First-principles data

Within transition-state theory on PBE0-D3(BJ), the gas-phase reaction SiMe2Cl2 + NH3 → SiMe2Cl(NH2) + HCl (remark: not checked against measurements; the saddle lies below the separated products; the barrier from the reactants' complex may be much higher) is found to have a log10(k_obs/s⁻¹) under pseudo-first-order conditions, 100 Pa co-reactant, 200 °C of -1.8, a log10(k_obs/s⁻¹) under pseudo-first-order conditions, 100 Pa co-reactant, 300 °C of -1.1 and a log10(k_obs/s⁻¹) under pseudo-first-order conditions, 100 Pa co-reactant, 400 °C of -0.6. the gas-phase reaction Ge(NMe2)4 + NH3 → Ge(NH2)(NMe2)3 + HNMe2 was studied in transition-state theory on ωB97M-V//PBE0-D3(BJ) (remark: not checked against measurements; the barrier from the reactants' complex may be much higher), where its log10(k_obs/s⁻¹) under pseudo-first-order conditions, 100 Pa co-reactant, 200 °C equals -11.5, its log10(k_obs/s⁻¹) under pseudo-first-order conditions, 100 Pa co-reactant, 300 °C equals -9.0 and its log10(k_obs/s⁻¹) under pseudo-first-order conditions, 100 Pa co-reactant, 400 °C equals -7.2. the gas-phase reaction Ti(OtBu)4 + H2O → Ti(OH)(OtBu)3 + tBuOH was studied in transition-state theory on ωB97M(2)//PBE0-D3(BJ) (remark: not checked against measurements; the barrier from the reactants' complex may be much higher), where its log10(k_obs/s⁻¹) under pseudo-first-order conditions, 100 Pa co-reactant, 200 °C equals -1.7, its log10(k_obs/s⁻¹) under pseudo-first-order conditions, 100 Pa co-reactant, 300 °C equals -1.2 and its log10(k_obs/s⁻¹) under pseudo-first-order conditions, 100 Pa co-reactant, 400 °C equals -0.8. the gas-phase reaction ReF6 + NH3 → ReF5(NH2) + HF was studied in transition-state theory on CCSD(T)//PBE0-D3(BJ) (remark: not checked against measurements; spin-orbit coupling is treated only roughly; the barrier from the reactants' complex may be much higher), where its log10(k_obs/s⁻¹) under pseudo-first-order conditions, 100 Pa co-reactant, 200 °C equals -5.5, its log10(k_obs/s⁻¹) under pseudo-first-order conditions, 100 Pa co-reactant, 300 °C equals -4.2 and its log10(k_obs/s⁻¹) under pseudo-first-order conditions, 100 Pa co-reactant, 400 °C equals -3.2. the gas-phase reaction SiHMe(OEt)2 + HF → SiHF(OEt)2 + CH4 was studied in transition-state theory on ωB97M-V//PBE0-D3(BJ) (remark: not checked against measurements; the barrier from the reactants' complex may be much higher), where its log10(k_obs/s⁻¹) under pseudo-first-order conditions, 100 Pa co-reactant, 200 °C equals -12.4, its log10(k_obs/s⁻¹) under pseudo-first-order conditions, 100 Pa co-reactant, 300 °C equals -9.9 and its log10(k_obs/s⁻¹) under pseudo-first-order conditions, 100 Pa co-reactant, 400 °C equals -8.2. Within transition-state theory on r2SCAN-D4//PBE0-D3(BJ), the gas-phase reaction Ta(OMe)5 + SiH4 → TaH(OMe)4 + SiH3(OMe) (remark: not checked against measurements; the saddle lies below the separated products) is found to have a log10(k_obs/s⁻¹) under pseudo-first-order conditions, 100 Pa co-reactant, 200 °C of -1.6, a log10(k_obs/s⁻¹) under pseudo-first-order conditions, 100 Pa co-reactant, 300 °C of -1.1 and a log10(k_obs/s⁻¹) under pseudo-first-order conditions, 100 Pa co-reactant, 400 °C of -0.7. the gas-phase reaction B(OtBu)3 + H2S → B(OtBu)2(SH) + tBuOH was studied in transition-state theory on PBE0-D3(BJ) (remark: not checked against measurements; the barrier from the reactants' complex may be much higher), where its log10(k_obs/s⁻¹) under pseudo-first-order conditions, 100 Pa co-reactant, 200 °C equals -9.7, its log10(k_obs/s⁻¹) under pseudo-first-order conditions, 100 Pa co-reactant, 300 °C equals -7.6 and its log10(k_obs/s⁻¹) under pseudo-first-order conditions, 100 Pa co-reactant, 400 °C equals -6.1. the gas-phase reaction IrF6 + NH3 → IrF5(NH2) + HF was studied in transition-state theory on ωB97M(2)//PBE0-D3(BJ) (remark: not checked against measurements; the barrier from the reactants' complex may be much higher), where its log10(k_obs/s⁻¹) under pseudo-first-order conditions, 100 Pa co-reactant, 200 °C equals -5.2, its log10(k_obs/s⁻¹) under pseudo-first-order conditions, 100 Pa co-reactant, 300 °C equals -3.4 and its log10(k_obs/s⁻¹) under pseudo-first-order conditions, 100 Pa co-reactant, 400 °C equals -2.1. Within transition-state theory on ωB97M(2)//PBE0-D3(BJ), the gas-phase reaction Zn(OtBu)2 + H2O → Zn(OH)(OtBu) + tBuOH (remark: not checked against measurements; the saddle lies below the separated products; the reactants first form a complex; the barrier from the reactants' complex may be much higher) is found to have a log10(k_obs/s⁻¹) under pseudo-first-order conditions, 100 Pa co-reactant, 200 °C of 3.8, a log10(k_obs/s⁻¹) under pseudo-first-order conditions, 100 Pa co-reactant, 300 °C of 3.5 and a log10(k_obs/s⁻¹) under pseudo-first-order conditions, 100 Pa co-reactant, 400 °C of 3.2. Within transition-state theory on ωB97M(2)//PBE0-D3(BJ), the gas-phase reaction InH3 + NH3 → InH2(NH2) + H2 (remark: not checked against measurements; the barrier from the reactants' complex may be much higher) is found to have a log10(k_obs/s⁻¹) under pseudo-first-order conditions, 100 Pa co-reactant, 200 °C of -5.1, a log10(k_obs/s⁻¹) under pseudo-first-order conditions, 100 Pa co-reactant, 300 °C of -3.6 and a log10(k_obs/s⁻¹) under pseudo-first-order conditions, 100 Pa co-reactant, 400 °C of -2.5. Within transition-state theory on PBE0-D3(BJ), the gas-phase reaction SiMe(OMe)3 + HF → SiMeF(OMe)2 + MeOH (remark: not checked against measurements; the barrier from the reactants' complex may be much higher) is found to have a log10(k_obs/s⁻¹) under pseudo-first-order conditions, 100 Pa co-reactant, 200 °C of -4.0, a log10(k_obs/s⁻¹) under pseudo-first-order conditions, 100 Pa co-reactant, 300 °C of -2.9 and a log10(k_obs/s⁻¹) under pseudo-first-order conditions, 100 Pa co-reactant, 400 °C of -2.2. Within transition-state theory on ωB97M-V//PBE0-D3(BJ), the gas-phase reaction SiMe(OMe)3 + NH3 → SiMe(NH2)(OMe)2 + MeOH (remark: not checked against measurements; the barrier from the reactants' complex may be much higher) is found to have a log10(k_obs/s⁻¹) under pseudo-first-order conditions, 100 Pa co-reactant, 200 °C of -12.4, a log10(k_obs/s⁻¹) under pseudo-first-order conditions, 100 Pa co-reactant, 300 °C of -9.8 and a log10(k_obs/s⁻¹) under pseudo-first-order conditions, 100 Pa co-reactant, 400 °C of -8.1. the gas-phase reaction SiH3Me + H2O → SiH2Me(OH) + H2 was studied in transition-state theory on PBE0-D3(BJ) (remark: not checked against measurements; the barrier from the reactants' complex may be much higher), where its log10(k_obs/s⁻¹) under pseudo-first-order conditions, 100 Pa co-reactant, 200 °C equals -12.5, its log10(k_obs/s⁻¹) under pseudo-first-order conditions, 100 Pa co-reactant, 300 °C equals -9.7 and its log10(k_obs/s⁻¹) under pseudo-first-order conditions, 100 Pa co-reactant, 400 °C equals -7.8. Within transition-state theory on PBE0-D3(BJ), the gas-phase reaction P(OtBu)3 + NH3 → P(NH2)(OtBu)2 + tBuOH (remark: not checked against measurements; the barrier from the reactants' complex may be much higher) is found to have a log10(k_obs/s⁻¹) under pseudo-first-order conditions, 100 Pa co-reactant, 200 °C of -14.4, a log10(k_obs/s⁻¹) under pseudo-first-order conditions, 100 Pa co-reactant, 300 °C of -11.6 and a log10(k_obs/s⁻¹) under pseudo-first-order conditions, 100 Pa co-reactant, 400 °C of -9.6. the gas-phase reaction Ni(MeCp)2 + H2O → Ni(MeCp)(OH) + MeCpH was studied in transition-state theory on PBE0-D3(BJ) (remark: not checked against measurements; the saddle lies below the separated products; the barrier from the reactants' complex may be much higher), where its log10(k_obs/s⁻¹) under pseudo-first-order conditions, 100 Pa co-reactant, 200 °C equals -7.9, its log10(k_obs/s⁻¹) under pseudo-first-order conditions, 100 Pa co-reactant, 300 °C equals -6.1 and its log10(k_obs/s⁻¹) under pseudo-first-order conditions, 100 Pa co-reactant, 400 °C equals -4.8. Within transition-state theory on PBE0-D3(BJ), the gas-phase reaction P(OMe)3 + H2O → P(OH)(OMe)2 + MeOH (remark: not checked against measurements; the barrier from the reactants' complex may be much higher) is found to have a log10(k_obs/s⁻¹) under pseudo-first-order conditions, 100 Pa co-reactant, 200 °C of -15.0, a log10(k_obs/s⁻¹) under pseudo-first-order conditions, 100 Pa co-reactant, 300 °C of -12.0 and a log10(k_obs/s⁻¹) under pseudo-first-order conditions, 100 Pa co-reactant, 400 °C of -9.9. Within transition-state theory on r2SCAN-D4//PBE0-D3(BJ), the gas-phase reaction Co(MeCp)(C2H4)2 + H2 → CoH(C2H4)2 + MeCpH (remark: not checked against measurements; the products need a change of spin; a lower saddle may have been missed; oxidative addition wasn't searched) is found to have a log10(k_obs/s⁻¹) under pseudo-first-order conditions, 100 Pa co-reactant, 200 °C of -15.7, a log10(k_obs/s⁻¹) under pseudo-first-order conditions, 100 Pa co-reactant, 300 °C of -12.1 and a log10(k_obs/s⁻¹) under pseudo-first-order conditions, 100 Pa co-reactant, 400 °C of -9.5. Within transition-state theory on ωB97M(2)//PBE0-D3(BJ), the gas-phase reaction HfI4 + NH3 → HfI3(NH2) + HI (remark: not checked against measurements; the barrier from the reactants' complex may be much higher) is found to have a log10(k_obs/s⁻¹) under pseudo-first-order conditions, 100 Pa co-reactant, 200 °C of -5.4, a log10(k_obs/s⁻¹) under pseudo-first-order conditions, 100 Pa co-reactant, 300 °C of -3.8 and a log10(k_obs/s⁻¹) under pseudo-first-order conditions, 100 Pa co-reactant, 400 °C of -2.7. Within transition-state theory on PBE0-D3(BJ), the gas-phase reaction Zn(OEt)2 + HF → ZnF(OEt) + EtOH (remark: not checked against measurements; the saddle lies below the separated products; the reactants first form a complex; the barrier from the reactants' complex may be much higher; at the collision or kT/h limit) is found to have a log10(k_obs/s⁻¹) under pseudo-first-order conditions, 100 Pa co-reactant, 300 °C of 6.9. Within transition-state theory on PBE0-D3(BJ), the gas-phase reaction SiH3(NEt2) + HF → SiH3F + HNEt2 (remark: not checked against measurements; the barrier from the reactants' complex may be much higher) is found to have a log10(k_obs/s⁻¹) under pseudo-first-order conditions, 100 Pa co-reactant, 200 °C of 1.5, a log10(k_obs/s⁻¹) under pseudo-first-order conditions, 100 Pa co-reactant, 300 °C of 1.6 and a log10(k_obs/s⁻¹) under pseudo-first-order conditions, 100 Pa co-reactant, 400 °C of 1.7. Within transition-state theory on ωB97M-V//PBE0-D3(BJ), the gas-phase reaction Ru(EtCp)Me(CO)2 + H2 → RuHMe(CO)2 + EtCpH (remark: not checked against measurements; oxidative addition wasn't searched) is found to have a log10(k_obs/s⁻¹) under pseudo-first-order conditions, 100 Pa co-reactant, 200 °C of -22.2, a log10(k_obs/s⁻¹) under pseudo-first-order conditions, 100 Pa co-reactant, 300 °C of -17.6 and a log10(k_obs/s⁻¹) under pseudo-first-order conditions, 100 Pa co-reactant, 400 °C of -14.4. Within transition-state theory on r2SCAN-D4//PBE0-D3(BJ), the gas-phase reaction RhCl3 + SiH4 → RhHCl2 + SiH3Cl (remark: not checked against measurements; a ground state's spin is unsure; the reactants first form a complex; the products need a change of spin; a lower saddle may have been missed; oxidative addition wasn't searched; at the collision or kT/h limit) is found to have a log10(k_obs/s⁻¹) under pseudo-first-order conditions, 100 Pa co-reactant, 300 °C of 6.8 and a log10(k_obs/s⁻¹) under pseudo-first-order conditions, 100 Pa co-reactant, 400 °C of 6.8. the gas-phase reaction SnBr4 + H2S → SnBr3(SH) + HBr was studied in transition-state theory on CCSD(T)//PBE0-D3(BJ) (remark: not checked against measurements; the barrier from the reactants' complex may be much higher), where its log10(k_obs/s⁻¹) under pseudo-first-order conditions, 100 Pa co-reactant, 200 °C equals -7.2, its log10(k_obs/s⁻¹) under pseudo-first-order conditions, 100 Pa co-reactant, 300 °C equals -5.4 and its log10(k_obs/s⁻¹) under pseudo-first-order conditions, 100 Pa co-reactant, 400 °C equals -4.1. Within transition-state theory on CCSD(T)//PBE0-D3(BJ), the gas-phase reaction Zn(NEt2)2 + NH3 → Zn(NH2)(NEt2) + HNEt2 (remark: not checked against measurements; the saddle lies below the separated products; the barrier from the reactants' complex may be much higher) is found to have a log10(k_obs/s⁻¹) under pseudo-first-order conditions, 100 Pa co-reactant, 200 °C of 1.4, a log10(k_obs/s⁻¹) under pseudo-first-order conditions, 100 Pa co-reactant, 300 °C of 1.6 and a log10(k_obs/s⁻¹) under pseudo-first-order conditions, 100 Pa co-reactant, 400 °C of 1.7.